DFT results

| crystal | symmetry | system | method | input bandgap (HSE06+SOC) [eV] |
|---|---|---|---|---|
| H4 Pt1 Sr2 | I4/mmm | temperature: 600, bands: hse06, carriers: electrons, doping: 20 | r2SCAN's bands fitted to HSE06's (with spin-orbit coupling) | 1.24 |
| Al1 Cu1 I4 | I-4 | temperature: 300, bands: hse06, carriers: holes, doping: 19 | r2SCAN's bands fitted to HSE06's (with spin-orbit coupling) | 3.57 |
| ordered Mg0.5Hg0.5O | R-3m | temperature: 300, bands: hse06, carriers: holes, doping: 19 | r2SCAN's bands fitted to HSE06's (with spin-orbit coupling) | 3.17 |
| H6 In1 La1 | R-3 | temperature: 300, bands: hse06, carriers: holes, doping: 19 | r2SCAN's bands fitted to HSE06's (with spin-orbit coupling) | 2.57 |
| Be4 S5 Zn1 | Cm | temperature: 300, bands: hse06, carriers: holes, doping: 19 | r2SCAN's bands fitted to HSE06's (with spin-orbit coupling) | 3.96 |
| CdZn3S4 | P-43m | - | r2SCAN's bands fitted to HSE06's (with spin-orbit coupling) | 2.92 |
| Th3As4 | I-43d | temperature: 600, bands: hse06, carriers: electrons, doping: 19 | r2SCAN's bands fitted to HSE06's (with spin-orbit coupling) | 0.44 |
| Na2 O9 Te4 | P-1 | - | r2SCAN's bands fitted to HSE06's (with spin-orbit coupling) | 4.20 |
| Ge1 Mg2 O4 | Fd-3m | temperature: 300, bands: hse06, carriers: electrons, doping: 19 | r2SCAN's bands fitted to HSE06's (with spin-orbit coupling) | 5.24 |
| Ba1 P8 | P-1 | - | r2SCAN's bands fitted to HSE06's (with spin-orbit coupling) | 1.44 |
| Ca2 Li2 Se3 | R-3m | temperature: 300, bands: hse06, carriers: holes, doping: 19 | r2SCAN's bands fitted to HSE06's (with spin-orbit coupling) | 3.29 |
| ICl | P21/c | - | r2SCAN's bands fitted to HSE06's (with spin-orbit coupling) | 2.58 |
| ordered GeAs0.5P1.5 | Pnma | temperature: 300, bands: hse06, carriers: holes, doping: 19 | r2SCAN's bands fitted to HSE06's (with spin-orbit coupling) | 1.96 |
| Hg1 O2 Sr1 | R-3m | temperature: 300, bands: hse06, carriers: holes, doping: 19 | r2SCAN's bands fitted to HSE06's (with spin-orbit coupling) | 3.98 |
| Cs3Nb2Cl15 | P-1 | temperature: 300, bands: hse06, carriers: holes, doping: 19 | r2SCAN's bands fitted to HSE06's (with spin-orbit coupling) | 2.94 |
| Li1 Rh1 S2 | P-3m1 | temperature: 300, bands: hse06, carriers: holes, doping: 19 | r2SCAN's bands fitted to HSE06's (with spin-orbit coupling) | 1.94 |
| sulvanite-type Cu3NbS4 | - | temperature: 300, bands: hse06, carriers: electrons, doping: 19 | r2SCAN's bands fitted to HSE06's (with spin-orbit coupling) | 2.65 |
| Al1 Cu1 S1 Se1 | I2_12_12_1 | temperature: 300, bands: hse06, carriers: holes, doping: 19 | r2SCAN's bands fitted to HSE06's (with spin-orbit coupling) | 2.61 |
| Li2MgH4 | Cmmm | temperature: 600, bands: hse06, carriers: holes, doping: 21 | r2SCAN's bands fitted to HSE06's (with spin-orbit coupling) | 5.03 |
| Br2 Pd1 Pt1 S1 | Cm | temperature: 300, bands: hse06, carriers: electrons, doping: 19 | r2SCAN's bands fitted to HSE06's (with spin-orbit coupling) | 1.56 |
| sulvanite-type Cu3TaSe4 | P-43m | temperature: 300, bands: hse06, carriers: electrons, doping: 19 | r2SCAN's bands fitted to HSE06's (with spin-orbit coupling) | 2.49 |
| calcite-type InBO3 | R-3c | temperature: 300, bands: hse06, carriers: holes, doping: 19 | r2SCAN's bands fitted to HSE06's (with spin-orbit coupling) | 4.70 |
| Mg2 S4 Se1 Zn3 | I-4m2 | - | r2SCAN's bands fitted to HSE06's (with spin-orbit coupling) | 3.40 |
| Al2 H18 In1 La3 | P-3 | temperature: 300, bands: hse06, carriers: holes, doping: 19 | r2SCAN's bands fitted to HSE06's (with spin-orbit coupling) | 3.11 |
| B1 Cu1 S1 Se1 | I2_12_12_1 | temperature: 300, bands: hse06, carriers: holes, doping: 19 | r2SCAN's bands fitted to HSE06's (with spin-orbit coupling) | 2.55 |
| TlScTe2 | R-3m | temperature: 600, bands: hse06, carriers: electrons, doping: 19 | r2SCAN's bands fitted to HSE06's (with spin-orbit coupling) | 0.36 |
| o-SiP2 | Pnma | temperature: 300, bands: hse06, carriers: holes, doping: 19 | r2SCAN's bands fitted to HSE06's (with spin-orbit coupling) | 2.10 |
| K1 Li1 S1 | P4/nmm | - | r2SCAN's bands fitted to HSE06's (with spin-orbit coupling) | 4.12 |
| Li2CoRhS4 | P-3m1 | temperature: 300, bands: hse06, carriers: holes, doping: 19 | r2SCAN's bands fitted to HSE06's (with spin-orbit coupling) | 1.74 |
| Al1 Ba2 Nb1 O6 | Fm-3m | temperature: 600, bands: hse06, carriers: electrons, doping: 21 | r2SCAN's bands fitted to HSE06's (with spin-orbit coupling) | 4.46 |